IrCoSi2 [#4], +2% uniaxial strain along [100]; PBEsol; atomic volume 12.1 Å³ per atom